DFT results

amorphous SiBCN with 8% H (modelled as Si28B24N54C8H10), reaction B-C + HBr → B-Br + H-C of one molecule with one B-C bond, at one 1.65 Å bond picked as typical, with the attacked B bonded to 2 N and 1 C, and the leaving C to 3 B and 1 Si at angles of 103°, 113° and 117° to the bond, before the molecule comes; r2SCAN+rVV10 (remark: the glass is a bond-switching model); Bader charge of the attacked B: 2.12 e; Bader charge of the leaving C: -2.61 e
borosilicate glass with four B to 15 Si (modelled as Si30B8O72), reaction B-O + H2 → B-H + H-O of one molecule with one B-O bond, at one 1.38 Å bond picked for a low product, with the attacked B bonded to 3 O, and the leaving O to 2 B at an angle of 130° to the bond, before the molecule comes; r2SCAN+rVV10 (remark: the glass is a bond-switching model); Bader charge of the attacked B: 2.43 e; Bader charge of the leaving O: -1.63 e
borophosphosilicate glass with three B and two P to 14 Si (modelled as Si28B6P4O75), reaction B-O + CH3OH → B-OCH3 + H-O of one molecule with one B-O bond, at one 1.36 Å bond picked as typical, with the attacked B bonded to 3 O, and the leaving O to 1 B and 1 Si at an angle of 139° to the bond, before the molecule comes; r2SCAN+rVV10 (remark: the glass is a bond-switching model); Bader charge of the attacked B: 2.43 e; Bader charge of the leaving O: -1.63 e